DFT results

Ca2H3Br (P-3m1) | DFT (LDA) | calculated widest gap near the Fermi level: 1.175 eV | calculated gap between filled and empty levels: 1.175 eV
GeSiO4 (Cmmm), H substituting for O (next to 1 Ge and 2 Si), 1 in 16 | hybrid DFT (HSE06) | calculated widest gap near the Fermi level: 4.133 eV | calculated gap between filled and empty levels: 0.000 eV
Mg₃Nb₆O₁₁ (P3̄m1), Ti replacing Nb, 1 in 12 | hybrid DFT (HSE06) | calculated widest gap near the Fermi level: 0.683 eV | calculated gap between filled and empty levels: 0.000 eV
Ga₇P₃As₃Sb (Imm2) | HISS | calculated widest gap near the Fermi level: 1.693 eV | calculated gap between filled and empty levels: 1.693 eV
perovskite LaYO₃, H replacing O (4-fold site), 1 in 24 | hybrid DFT (HSE06) | calculated widest gap near the Fermi level: 4.046 eV | calculated gap between filled and empty levels: 1.389 eV | net spin moment of the cell: 1 μB | largest spin moment on one atom: 0.079 μB
CaIn₂SnO₆ (R3) | hybrid DFT (HSE06) | calculated widest gap near the Fermi level: 3.325 eV | calculated gap between filled and empty levels: 3.325 eV
In₅Al₂Sb₇ (Cm), Ga replacing In (site 1 of 5), 1 in 15 | DFT (r2SCAN) | calculated widest gap near the Fermi level: 0.431 eV | calculated gap between filled and empty levels: 0.431 eV
rocksalt PbSe (Fm3̄m), Si replacing Pb, 1 in 16 | hybrid DFT (HSE06) | calculated widest gap near the Fermi level: 0.517 eV | calculated gap between filled and empty levels: 0.517 eV [experiment: undoped PbSe (halite, Fm-3m): band gap 0.27 eV]
Sr₂CdO₃ (Imm2) | B1WC | calculated widest gap near the Fermi level: 2.708 eV | calculated gap between filled and empty levels: 2.708 eV
2H-ScCuO2 (P63/mmc), S substituting for O, 1 in 16 | hybrid DFT (HSE06) | calculated widest gap near the Fermi level: 3.262 eV | calculated gap between filled and empty levels: 3.262 eV [experiment: undoped ScCuO2 (phase not stated): optical gap 3.3 eV]
RbNa₂AuO₂ (Pnnm) | GAM | calculated widest gap near the Fermi level: 2.187 eV | calculated gap between filled and empty levels: 2.187 eV
ilmenite-type ZnTiO₃ (R3̄), Re replacing Ti, 1 in 8 | DD-RSH-CAM | calculated widest gap near the Fermi level: 3.948 eV | calculated gap between filled and empty levels: 3.948 eV | net spin moment of the cell: 3 μB [experiment: undoped ZnTiO3 (R-3): band gap 3.06 eV]
NiBF₅ (C2/c), S replacing F (site 1 of 3), 1 in 20 | hybrid DFT (HSE06) (remark: not the ground state) | calculated widest gap near the Fermi level: 2.760 eV | calculated gap between filled and empty levels: 2.760 eV | net spin moment of the cell: 9 μB | largest spin moment on one atom: 1.803 μB
Sc₃Al₃N₂O₆ (C2/m), neutral vacancy on the Sc sublattice (6-fold site), 28-atom cell | hybrid DFT (HSE06) | calculated widest gap near the Fermi level: 1.324 eV | calculated gap between filled and empty levels: 0.994 eV | net spin moment of the cell: 3 μB | largest spin moment on one atom: 0.681 μB
Be₂H₃BO₅ (P1) | PBE0-1/3 | calculated widest gap near the Fermi level: 9.079 eV | calculated gap between filled and empty levels: 9.079 eV
BaHfS₃ (R3̄c) | B3PW91 | calculated widest gap near the Fermi level: 2.326 eV | calculated gap between filled and empty levels: 2.326 eV